First-principles data

r²SCAN+rVV10 predicts that the reaction Mo(NtBu)2(NMe2)* + H2 → MoH(NtBu)2* + HNMe2 on amorphous HfO2 (6.7 OH per nm²) with Mo(NtBu)2(NMe2)2 chemisorbed at a surface O-H site as O-Mo(NtBu)2(NMe2)* after loss of one dimethylamine molecule (surface cell area 2.39 nm²) (remark: not checked against measurements; one patch of a glass that a learned potential made) has a transition-state energy relative to the separated reactants of 1.19 eV, a reaction energy from the separated reactants to the adsorbed products of -0.09 eV, a ΔE_rxn (separated reactants → separated products) of 0.87 eV and a ΔE_des (gaseous product) of 0.96 eV.

optB88-vdW//r²SCAN+rVV10 gives the reaction Si3H8 → SiH(SiH3)2* + H* (with one of the surface's OH pulled off it and onto the Si in the product's settled form, so that the unit has no bond to the surface) on a-Al2O3 (7.2 OH/nm²) (surface cell area 1.11 nm²) (remark: r2SCAN+rVV10 missed its lab check on barriers; a higher saddle may lie on the way; one patch of a glass that a learned potential made; the slab has a lower form) a transition-state energy relative to the separated reactants of 0.62 eV.

r²SCAN+rVV10 predicts that the reaction O-H* + TiI4 → O-TiI3* + HI at a full inhibitor layer of (dimethylamino)trimethylsilane (bound by SiMe3(NMe2) + H* → SiC3H9* + C2H7N; 2.8 per nm²), less one molecule per cell, on a-SiO2 (4.1 OH/nm²) (surface cell area 1.45 nm²) (remark: not checked against measurements; one patch of a glass that a learned potential made; the slab has a lower form) has a transition-state energy relative to the separated reactants of 0.34 eV, an energy barrier with respect to the adsorbed state of 0.90 eV, a shift of the transition-state energy by the inhibitor, inhibited less uninhibited surface, each at its best site of 0.69 eV, a reaction energy from the separated reactants to the adsorbed products of 0.03 eV and a ΔE_rxn (separated reactants → separated products) of 0.19 eV.

HSE06-D3(BJ)//r²SCAN+rVV10 predicts that the reaction O-H* + Ru(EtCp)2 → O-Ru(EtCp)* + EtCpH (Ru(EtCp)2 = bis(ethylcyclopentadienyl)ruthenium) at a full inhibitor layer of (dimethylamino)trimethylsilane (bound by SiMe3(NMe2) + H* → SiC3H9* + C2H7N; 2.8 per nm²) on hydroxylated wz-ZnO(0001) slab with a bridging OH surface density of 5.6 nm⁻² (surface cell area 1.44 nm²) (remark: not checked against measurements; from a constrained structure, not a true saddle; the polar slab has an unscreened field) has a transition-state energy relative to the separated reactants of 4.61 eV, an energy barrier with respect to the adsorbed state of 5.16 eV and a shift of the transition-state energy by the inhibitor, inhibited less uninhibited surface, each at its best site of 3.64 eV.

r²SCAN+rVV10 gives the reaction Ru(cymene)(chd) → Ru(cymene)* + chd* (Ru(cymene)(chd) = (1,3-cyclohexadiene)(p-cymene)ruthenium) at a full inhibitor layer of bis(dimethylamino)dimethylsilane (bound by SiMe2(NMe2)2 → SiC4H12N* + C2H6N*; 1.1 per nm²), less one molecule per cell, on TiN (100), bare (surface cell area 1.78 nm²) (remark: not checked against measurements) a transition-state energy relative to the separated reactants of -0.09 eV, an energy barrier with respect to the adsorbed state of 1.27 eV and a reaction energy from the separated reactants to the adsorbed products of -1.99 eV.

rev-vdW-DF2//r²SCAN+rVV10 predicts that the reaction Ta(NtBu)(NMe2)3 → C10H26N4Ta* + H* (by C-H scission; Ta(NtBu)(NMe2)3 = (tert-butylimido)tris(dimethylamido)tantalum) at a full inhibitor layer of aniline (bound by aniline → C6H6N* + ½ H2; 2.7 per nm²), less one molecule per cell, on bare W(110) slab (surface cell area 1.48 nm²) (remark: not checked against measurements) has a transition-state energy relative to the separated reactants of -0.28 eV, a shift of the transition-state energy by the inhibitor, inhibited less uninhibited surface, each at its best site of 3.10 eV and a reaction energy from the separated reactants to the adsorbed products of -1.15 eV.

optB88-vdW//r²SCAN+rVV10 gives the reaction Si-H* + MoF6 → Si-F* + MoHF5 on β-Si3N4(0001) with a mixed termination of Si-H at 6.0 nm⁻² and NH at 6.0 nm⁻² (surface cell area 1.50 nm²) (remark: r2SCAN+rVV10 missed its lab check on barriers) a transition-state energy relative to the separated reactants of 0.35 eV.

HSE06-D3(BJ)//r²SCAN+rVV10 gives the reaction Cl* + Hf(NEtMe)4 → NEtMe* + HfCl(NEtMe)3 (Hf(NEtMe)4 = tetrakis(ethylmethylamido)hafnium) on Si(100)-(2×1), with one Cl on each dimer atom (1.18 nm² cell) (remark: r2SCAN+rVV10 missed its lab check on barriers; a lower path may exist) a transition-state energy relative to the separated reactants of 0.62 eV.

r²SCAN+rVV10 gives the reaction Ru(tmm)(CO)3 → C7H5O3Ru* + H* (by C-H scission, and then H2O leaves to the gas; Ru(tmm)(CO)3 = tricarbonyl(trimethylenemethane)ruthenium) at a full inhibitor layer of aniline (bound by aniline + OH* → C6H6N* + H2O; 3.6 per nm²), less one molecule per cell, on native oxide of Co metal (wurtzite CoO(0001) model, 5.7 bridging OH groups per nm²) (surface cell area 1.40 nm²) (remark: not checked against measurements; an unconfirmed saddle) a transition-state energy relative to the separated reactants of 0.42 eV, an energy barrier with respect to the adsorbed state of 1.11 eV and a shift of the transition-state energy by the inhibitor, inhibited less uninhibited surface, each at its best site of 0.19 eV.

ωB97M-V//r²SCAN+rVV10 gives the reaction O-H* + Hf(NMe2)4 → O-Hf(NMe2)3* + HNMe2 (Hf(NMe2)4 = tetrakis(dimethylamido)hafnium) at a full inhibitor layer of (dimethylamino)trimethylsilane (bound by SiMe3(NMe2) + H* → SiC3H9* + C2H7N; 2.5 per nm²), less one molecule per cell, on amorphous Si2N2O (1.7 NH2/nm², 3.4 OH/nm², 3.4 NH/nm²) (surface cell area 1.18 nm²) (remark: not checked against measurements; its edge-sharing tetrahedra may be unusually reactive; one patch of a glass that a learned potential made; the slab has a lower form) a transition-state energy relative to the separated reactants of -0.45 eV, an energy barrier with respect to the adsorbed state of 0.49 eV, a shift of the transition-state energy by the inhibitor, inhibited less uninhibited surface, each at its best site of 1.25 eV, a reaction energy from the separated reactants to the adsorbed products of -1.73 eV and a ΔE_rxn (separated reactants → separated products) of -0.89 eV.

rev-vdW-DF2//r²SCAN+rVV10 predicts that the reaction C4H7O* + H2 → butanal + H* at a full inhibitor layer of butanal (bound by butanal → C4H7O* + ½ H2; 5.4 per nm²) on bare Pt(111) (1.67 nm² cell) (remark: r2SCAN+rVV10 missed its lab check on layers' densities and losses; a barrierless path may exist; a higher saddle may lie on the way; an unconfirmed saddle) has a transition-state energy relative to the separated reactants of 0.59 eV.

rev-vdW-DF2//r²SCAN+rVV10 predicts that the reaction Ru(EtCp)2 → Ru(EtCp)* + EtCp* (Ru(EtCp)2 = bis(ethylcyclopentadienyl)ruthenium) on bare Cu(100) (1.01 nm² cell) (remark: r2SCAN+rVV10 missed its lab check on barriers) has a transition-state energy relative to the separated reactants of 1.04 eV.

optB88-vdW//r²SCAN+rVV10 gives the reaction HfCp(OMe)3 → Hf(C5H5)(OMe)2* + OMe* (HfCp(OMe)3 = (cyclopentadienyl)trimethoxohafnium) on disordered RuO2 layer on Ru(0001), with 3.8 OH per nm² (a model of ruthenium's native oxide) (surface cell area 1.57 nm²) (remark: r2SCAN+rVV10 missed its lab check on barriers; its electronic state is in doubt; one patch of a glass that a learned potential made; the saddle may be that of another motion) a transition-state energy relative to the separated reactants of -0.77 eV.

optB88-vdW//r²SCAN+rVV10 gives the reaction MoOCl4 → MoCl4* + O* on Ru(0001) at full monolayer H* coverage on fcc sites (surface cell area 1.01 nm²) (remark: r2SCAN+rVV10 missed its lab check on barriers) a transition-state energy relative to the separated reactants of 0.77 eV.

HSE06-D3(BJ)//r²SCAN+rVV10 predicts that the reaction MoCl5 → MoCl4* + Cl* at a full inhibitor layer of butanethiol (bound by BuSH + OH* → C4H9S* + H2O; 5.8 per nm²) on hydroxylated hexagonal La2O3(0001) (10.0 OH/nm²) (surface cell area 1.20 nm²) (remark: not checked against measurements; a structure isn't fully relaxed; a surface atom is drawn up, over an unknown barrier; from a constrained structure, not a true saddle; the slab has a lower form; the surface has many forms, and lower ones may exist) has a transition-state energy relative to the separated reactants of 3.11 eV and a shift of the transition-state energy by the inhibitor, inhibited less uninhibited surface, each at its best site of 7.73 eV.

rev-vdW-DF2//r²SCAN+rVV10 gives the reaction MoO2(acac)2 → C10H13MoO6* + H* (by C-H scission, with the H going to the surface's N; MoO2(acac)2 = bis(acetylacetonato)dioxomolybdenum) on bare cubic TaN(100), distorted (surface cell area 1.54 nm²) (remark: r2SCAN+rVV10 missed its lab check on barriers; a structure isn't fully relaxed; crowded by its periodic images; its electronic state is in doubt; other bonds change too; the ideal slab's distortion is peculiar to this cell) a transition-state energy relative to the separated reactants of -6.07 eV.